V2Pd5Pt [I4/mmm] was studied in rev-vdW-DF2 (remark: doubtful: it includes the strain energy of another functional's geometry), where its formation energy equals -0.27 eV per atom.

V3Re [P4/mmm, tetragonal] was studied in PBEsol, where its formation energy equals -0.25 eV per atom.

Within HSE06, Zr2PdNiCu2In2 [P-4m2, tetragonal] is found to have a formation energy of -0.52 eV per atom.

Mg2PbHgTe4 [P3m1, trigonal] was studied in PBEsol, where its formation energy equals -0.46 eV per atom.

Within r2SCAN+rVV10, TiTaC2 [R3m, rhombohedral] is found to have a formation energy of -0.69 eV per atom.

Within r²SCAN, Cd4SeTe3 [P4/mmm, tetragonal] is found to have a formation energy of -0.44 eV per atom.

Within PBEsol, InGa2BAs4 [Cm, monoclinic] is found to have a formation energy of -0.06 eV per atom.

V2O [P-3m1, trigonal] was studied in LAK, where its formation energy equals -1.38 eV per atom. In the lab, V2O (phase not stated) shows a formation enthalpy of -456 kJ/mol, or -1.58 eV/atom.